Simulation summary

According to BEEF-vdW, the neutral Au vacancy (V<sub>Au</sub>) in tetragonal AuCu<sub>3</sub> (space group I4/mmm) (32-site supercell) has a density of states N(E) averaged over approximately E<sub>F</sub> ± 0.4 eV of 0.299 states/eV per atom.

At the r²SCAN level, Te incorporated on the As sublattice (Te<sub>As</sub>) (site 3 of 3) in monoclinic InGa<sub>5</sub>PAs<sub>5</sub> (space group P2) (substituted fraction x = 1/10) (remark: doubtful) shows a substitution energy of 1.1 eV.

At the r2SCAN+D3(BJ)-ATM level, V substituting for Ti in 1T-TiS2 (space group P-3m1) (1 in 9) shows a substitution energy of 1.7 eV.

At the MACE-MPA-0 (machine-learned potential) level, orthorhombic Ba<sub>4</sub>Y<sub>4</sub>Sb<sub>3</sub>As (space group Amm2) shows a ΔH<sub>f</sub> of -0.9 eV atom⁻¹.

At the PET-MAD-S 1.6 (machine-learned potential) level, tetragonal ScZrInGa (space group P4mm) shows an isotropic shear modulus μ (Hill approximation) of 39.93 GPa, a Young's modulus (Voigt–Reuss–Hill average) of 102.7 GPa, a C11 of 128.1 GPa, a C12 of 49.34 GPa, a C13 of 58.67 GPa and a C33 of 131.3 GPa.

According to PET-OMat-S (machine-learned potential), orthorhombic Sn<sub>4</sub>Cd<sub>2</sub>Te<sub>5</sub>S (space group Cmmm) has a ΔH<sub>f</sub> of -0.3 eV atom⁻¹.

According to GGA-PBEsol, Se incorporated on the Si sublattice (Se<sub>Si</sub>) in SrSi2-type barium silicide (substituted fraction x = 1/32) has a substitution energy of -0.5 eV.

According to WC, Co incorporated on the Ni sublattice (Co<sub>Ni</sub>) in B20 nickel monosilicide (space group P2<sub>1</sub>3) (doped with 25% cobalt) has a density of states N(E) averaged over approximately E<sub>F</sub> ± 0.4 eV of 0.315 states/eV per atom.

At the PET-MAD-S 1.6 (machine-learned potential) level, tetragonal Rh<sub>4</sub>Al (space group I4/m) shows an isotropic shear modulus μ (Hill approximation) of 94.38 GPa, a Young's modulus (Voigt–Reuss–Hill average) of 247.9 GPa, a C11 of 316.4 GPa, a C12 of 178.2 GPa, a C13 of 179.6 GPa and a C33 of 286.1 GPa.

At the GGA-PBEsol level, tetragonal La<sub>3</sub>Al<sub>2</sub> (space group P4/mbm) shows a density of states N(E) averaged over approximately E<sub>F</sub> ± 0.4 eV of 1.315 states/eV per atom.

At the r²SCAN level, the (0 1 0) face of monoclinic Lu<sub>2</sub>Si<sub>2</sub>O<sub>7</sub> (lutetium disilicate) (space group P2<sub>1</sub>/c) (5.3 Å slab) shows a surface energy of 1.3 J/m2.

According to HSE12s, a neutral Sc-on-Al antisite (Sc<sub>Al</sub>) (next to 8 Al and 4 Ti) in tetragonal ScTiAl<sub>6</sub> (space group P4/mmm) (32-site supercell) has a density of states N(E) averaged over approximately E<sub>F</sub> ± 0.4 eV of 0.337 states/eV per atom.